Crystal & Space group & System & Method & Remark & Result \\
\hline
Mg2ZnCdTe4 & I-4 & - & DFT (PBEsol) & - & electron effective mass 0.13 electron masses \\
Nb$_3$Au & Pm$\bar{3}$n, no. 223 & point defect Sc$_\text{Nb}$, 1 in 24 & GAM & - & density of states within about 0.4 eV of the Fermi level 1.191 states/eV per atom \\
TiRhPtZn & I-4m2 & (100) surface, 8.0 Å film & AM05 & doubtful: it includes the strain energy of another functional's geometry & surface energy 2.57 J/m² \\
FeCoSb$_4$ & P2/m, no. 10 & neutral point defect Fe$_\text{Co}$, 24-atom cell, from the pure elements & DFT (r2SCAN) & doubtful: it includes the strain energy of another functional's geometry & formation energy 0.60 eV \\
Ni$_2$Cu$_7$ & P$\bar{3}$1m, no. 162 & neutral point defect V$_\text{Cu}$ (next to 10 Cu and 2 Ni), 27-atom cell & BEEF-vdW & - & density of states within about 0.4 eV of the Fermi level 0.583 states/eV per atom \\
Ga2Al6As5Sb3 & Cm & neutral As-on-Ga antisite (next to 2 As and 2 Sb), 32-atom cell & DFT (PBEsol) & doubtful & net spin moment of the cell 0.186 μB; largest spin moment on one atom 0.027 μB \\
Zr$_5$Ru(110) surface & P4/mmm, no. 123 & 6.9 Å film & DFT (r2SCAN) & - & mean distance to the nearest neighbour 2.894 Å; distance between the film's outermost nuclei 4.593 Å; shortest distance between two atoms 2.697 Å \\
Ca3RhZn3 & P-1 & - & hybrid DFT (HSE06) & - & density of states within about 0.4 eV of the Fermi level 0.481 states/eV per atom \\
YMnNi4 & F-43m & La substituting for Y, 1 in 4 & hybrid DFT (HSE06) & - & density of states within about 0.4 eV of the Fermi level 0.404 states/eV per atom; spin polarisation near the Fermi level -37.35 %; net spin moment of the cell 23.79 μB; largest spin moment on one atom 4.414 μB \\
WMo$_4$Al & P$\bar{1}$, no. 2 & - & hybrid DFT (HSE06) & - & volume 15.3 Å³ per atom \\
1T-vanadium(IV) sulfide & P$\bar{3}$m1, no. 164 & point defect F$_\text{S}$, 12.5% F & r2SCAN+D3(BJ) & - & density of states within about 0.4 eV of the Fermi level 0.306 states/eV per atom; spin polarisation near the Fermi level 83.56 %; net spin moment of the cell 5 μB; largest spin moment on one atom 1.417 μB \\
ScNi(110) surface & Pm$\bar{3}$m, no. 221 & 4.4 Å film & DFT (r2SCAN) & - & work function 3.25 eV \\